| formula | case | method | remark | result |
|---|---|---|---|---|
| α-Al2O3 (0001) (hydroxylated, bridging OH: 15.3 nm⁻²) | surface O atom (bonded to H and 2 Al, and to Ge of the adsorbate; donating 2 H bonds to O; 0.1 Å above the adsorbate-free surface's top heavy atom) beside intact adsorbed GeH2, 0.73 nm⁻² coverage | HSE06 ΔSCF on r²SCAN+rVV10 geometries | its lab check passed, but had no case like this | EB(O 1s) (adsorbate-free surface E_vac = 0, calibrated to one experimental line) 536.20 eV; O 1s CLS relative to the substrate component 2.04 eV |
| adsorbate-free Mo(110) | O atom (bonded to C, and to 3 Mo of the surface) of intact adsorbed acetic acid, 0.89 nm⁻² coverage | PBEsol ΔSCF on r²SCAN+rVV10 geometries | - | binding energy Eb of the oxygen 1s level with respect to the Fermi energy after calibration to one experimental line 532.00 eV |
| OH/H-terminated Si(100)-(2×1) (one of each per dimer, all OH on the same side of the dimer row) | O atom (in C2HF3O2; bonded to H and C) of reacted CF3COOH (inserted into a surface Si-Si bond), 0.85 nm⁻² coverage | PBEsol ΔSCF on r²SCAN+rVV10 geometries | other products may be lower | EB(O 1s) (adsorbate-free surface E_vac = 0, calibrated to one experimental line) 537.70 eV |
| α-cristobalite SiO2(101) surface with 4.9 single silanol groups per nm² | surface O atom (bonded to Si; accepting an H bond from N, accepting 2 H bonds from O; 0.3 Å below the adsorbate-free surface's top heavy atom) beside reacted N,N'-dimethyl-2,4-pentanediimine (enamine) (turned into C7H15N2 (with H from the slab, with no bond to the surface)), 0.61 nm⁻² coverage | PBEsol ΔSCF on r²SCAN+rVV10 geometries | its lab check passed, but had no case like this; other products may be lower | EB(O 1s) (adsorbate-free surface E_vac = 0, calibrated to one experimental line) 535.51 eV; O 1s CLS relative to the substrate component -2.43 eV |
| adsorbate-free Ru(0001) | O atom (in C8H10O2Ru; bonded to C, and to Ru of the surface; one of 2 alike) of the adsorbed product of the step Ru(dmbd)(CO)3 → Ru(dmbd)(CO)2* + CO* (dmbd = 2,3-dimethylbutadiene), 0.99 nm⁻² coverage | PBEsol ΔSCF on r²SCAN+rVV10 geometries | its lab check passed, but had no case like this; the product may have lower forms | binding energy Eb of the oxygen 1s level with respect to the Fermi energy after calibration to one experimental line 530.85 eV |
| 4H-SiC(0001), with one OH on each top Si atom | surface O atom (bonded to Si, and to Hf of the adsorbate; level with the adsorbate-free surface's top heavy atom) beside the adsorbed product of the step O-H* + Hf(NMe2)4 → O-Hf(NMe2)3* + HNMe2, coverage 1.02 per nm² | HSE06 ΔSCF on r²SCAN+rVV10 geometries | its lab check passed, but had no case like this; an idealized termination; the product may have lower forms | EB(O 1s) (adsorbate-free surface E_vac = 0, calibrated to one experimental line) 534.83 eV |
| OH-terminated anatase TiO2(001) (4.7 terminal OH nm⁻²) | surface O atom (bonded to Ti; accepting an H bond from N, accepting 2 H bonds from O; 0.2 Å below the adsorbate-free surface's top heavy atom) beside reacted BuNH2 (turned into C4H12N (with H from the slab, with no bond to the surface)), 0.78 nm⁻² coverage | r²SCAN ΔSCF on r²SCAN+rVV10 geometries | the real surface's full reconstruction is left out; other products may be lower | EB(O 1s) (adsorbate-free surface E_vac = 0, calibrated to one experimental line) 535.28 eV; O 1s CLS relative to the substrate component -0.38 eV; initial-state contribution to the O 1s core-level shift relative to the substrate peak -0.70 eV; screening component of the substrate-referenced oxygen 1s binding-energy shift 0.32 eV |
| amorphous InGaZnO4 with 6.9 OH per nm² | O atom (in C3H8AlO2; bonded to H and Al) of the adsorbed product of the step O-AlMe(OiPr)* + H2O → O-Al(OH)(OiPr)* + CH4 (earlier: AlMe2(OiPr) monomer binds at O-H and loses Me as CH4), coverage 0.86 per nm² | HSE06 ΔSCF on r²SCAN+rVV10 geometries | its lab check passed, but had no case like this; one small patch, and a learned potential made the glass; the surface is metastable, as it has a lower form; the product may have lower forms | EB(O 1s) (adsorbate-free surface E_vac = 0, calibrated to one experimental line) 536.60 eV; O 1s CLS relative to the substrate component 2.06 eV |
| TiN(001)/amorphous ZrO2/TiN(001) | O atom (bonded to 1 Ti at 2.07 Å and 3 Zr at 2.11 to 2.16 Å; 2.0 Å into the amorphous ZrO2 from the electrode's outer plane) in a stack | PBEsol ΔSCF on r²SCAN geometries | atoms' shifts narrowly missed their lab check; one small model of the interface; the stack has a lower, rebuilt form; the oxide's binding energies are probably too high | binding energy of the oxygen 1s core level from the Fermi energy, calibrated using one experimental line 531.15 eV |
| pristine NiAl(110) | O atom (bonded to C, and to Al of the surface) of intact adsorbed acetic acid, 1.08 nm⁻² coverage | RPBE ΔSCF on r²SCAN+rVV10 geometries | its lab check passed, but had no case like this; at best metastable, as a reacted form is lower | binding energy Eb of the oxygen 1s level with respect to the Fermi energy after calibration to one experimental line 532.61 eV |
| monoclinic HfO2(001) between TaC(001) electrodes | O atom (bonded to 4 Hf at 2.07 to 2.36 Å; 5.0 Å into the monoclinic HfO2(001) from the electrode's outer plane) in a stack | LAK ΔSCF on r²SCAN geometries | atoms' shifts narrowly missed their lab check; one small model of the interface; the oxide's binding energies are probably too high | binding energy of the oxygen 1s core level from the Fermi energy, calibrated using one experimental line 531.99 eV |
| amorphous Si3N4 with 4.3 NH2 and 4.3 NH per nm² | O atom (bonded to Ru, and to N of the surface) of intact adsorbed RuO4, coverage 0.86 per nm² | r²SCAN ΔSCF on r²SCAN+rVV10 geometries | its lab check passed, but had no case like this; one small patch, and a learned potential made the glass; the surface is metastable, as it has a lower form; a bond of the surface opens; less sure, as electrons probably drifted into a level that the hole pulls down | EB(O 1s) (adsorbate-free surface E_vac = 0, calibrated to one experimental line) 536.14 eV |